compound & space group & case & theory & remark & result & experiment \\
\hline
orthorhombic Li$_4$GeO$_4$ (lithium orthogermanate) & Cmcm & - & r²SCAN & - & net moment 0.00 μB per atom & - \\
monoclinic MgAl$_6$O$_{10}$ & Cm & - & r²SCAN & - & volume 9.3 Å³ per atom & - \\
rhombohedral PtSe$_2$ (platinum diselenide) & R$\bar{3}$m & (0001) slab & r²SCAN & - & surface energy 0.04 J/m² & - \\
LiSrN & Pnma & - & r²SCAN & - & volume 16.5 Å³ per atom & - \\
Sr2Zn2As3 & C2/m & neutral Zn vacancy, Zn-rich & r²SCAN & - & defect formation energy 1.00 eV & - \\
Ta2CrB2 & P4/mbm & dilute Cu solute & r²SCAN & - & heat of solution of Cu 0.77 eV; heat of solution of Cu at saturation 0.77 eV; change of volume by one atom of Cu 0.4 Å³; excess of the heat at saturation over that from the element 0.00 eV & - \\
M-type yttrium tantalate & - & - & r²SCAN & - & net moment 0.00 μB per atom & - \\
cubic perovskite ScRh$_3$B(221) & - & - & r²SCAN & - & work function 4.42 eV & - \\
orthorhombic RbBePO$_4$ (rubidium beryllium phosphate) & Pna2$_1$ & (110) slab & r²SCAN & - & surface energy 0.55 J/m² & - \\
monoclinic Sc$_2$NiGe & P2$_1$/m & - & r2SCAN+rVV10 & - & volume 17.6 Å³ per atom & - \\
ZnAlAsS & R3m & (11-20) surface & r2SCAN+rVV10 & - & ionization potential 5.76 eV & - \\
YNi5Al7 & Imm2 & - & r²SCAN & - & mean energy of a set of vacancies 1.59 eV & - \\
orthorhombic Ca$_3$As$_4$(100) & Fdd2 & - & r2SCAN+rVV10 & perhaps lowered by a distortion & surface energy 0.73 J/m² & - \\
triclinic Ag$_{16}$Hg$_7$AuGe$_8$O$_{32}$ & P1 & - & r²SCAN & - & energy of formation -0.78 eV per atom & - \\
tetragonal Ag$_2$CdSiS$_4$ & I$\bar{4}$2m & substitutional Ni on the Ag site & r2SCAN, against HSE06's band edges & - & defect's donor level, below the conduction-band bottom 1.15 eV; defect's deepest level, from the nearer band edge 0.95 eV; peak of the defect's emission 0.89 eV; defect's classical barrier to capture 0.77 eV & - \\
LaPdCuSi2 & I-4m2 & (112) surface & r²SCAN & - & work function 3.92 eV & - \\
monoclinic Mg$_2$HgSe$_3$ & Cc & - & HSE06 & - & calculated least direct gap 2.15 eV; calculated band gap with spin-orbit coupling 2.04 eV & - \\
monoclinic Cu$_2$CdSiSeS$_3$ & Cm & - & HSE06 & - & volume 20.2 Å³ per atom & - \\
Au (gold) & - & (331) slab & RPBE & - & surface energy 0.61 J/m² & Au (Fm-3m): mean surface energy 1.35 J/m² (solid-vapor) \\
orthorhombic Hf$_2$AlSi & Amm2 & - & RPBE & - & adsorption energy of H by RPBE -0.649 eV & - \\
C15 HfW2 & Fd-3m & (311) surface & BEEF-vdW, on RPBE's structures & - & adsorption energy of H by BEEF-vdW -0.98 eV & - \\
orthorhombic Mg$_3$MoN$_4$ & Pmn2$_1$ & - & DD-RSH-CAM with spin-orbit coupling & - & calculated band gap 5.09 eV & - \\
GaF3 & R-3c & - & r2SCAN+U & - & elongation of the equilibrium shape 1.05; flatness of the equilibrium shape 1; share of the equilibrium shape on its main form of face 28 %; mean surface energy of the equilibrium shape 0.88 J/m²; formation energy of a 5 nm particle -2.840 eV per atom; sphericity of the equilibrium shape 0.96 & - \\
orthorhombic ErWB$_4$ & Pbam & - & r²SCAN & - & density 10.47 g/cm³; energy above competing phases -50 meV/atom & - \\